With PET-OMAD-S (machine-learned potential), we obtain for a (11$\bar{2}$0)-oriented rhombohedral Y$_{3}$La$_{2}$ surface [R$\bar{3}$m] (7.2 Å thick film) a surface energy per unit area of 0.80 J m⁻².

With vdW-DF3-opt2, we obtain for the (10-10) surface of NaIrS2 [P-3m1] (6.3 Å film) a surface energy per unit area of 0.98 J m⁻².

With DFT (PBEsol), we obtain for a (110)-oriented tetragonal Sn$_{2}$InTe$_{4}$ surface [I$\bar{4}$2d] (7.4 Å thick film) a surface energy per unit area of 0.28 J m⁻².

With SevenNet-l3i5 (machine-learned potential), we obtain for a (100)-oriented tetragonal AuY$_{5}$Se$_{4}$ surface [I4/m] (13.6 Å thick film) a surface energy per unit area of 0.61 J m⁻².

Calculations on the (010) surface of ScAlO3 [P21/m] (9.7 Å film) with DFT (r2SCAN) yield a surface energy per unit area of 1.66 J m⁻².

Calculations on a (100)-oriented triclinic Ni$_{3}$PdFe surface [P$\bar{1}$] (8.2 Å thick film) with PET-OMat-S (machine-learned potential) yield a surface energy per unit area of 2.06 J m⁻².

Calculations on a (001)-oriented cubic Pd$_{12}$W surface [Im$\bar{3}$] (7.3 Å thick film) with BLYP (remark: doubtful: it includes the strain energy of another functional's geometry) yield a surface energy per unit area of 1.14 J m⁻².

With DFT (r2SCAN), we obtain for a (100)-oriented tetragonal SnCu$_{3}$Pt$_{4}$ surface [I4/mmm] (6.0 Å thick film) a surface energy per unit area of 1.77 J m⁻².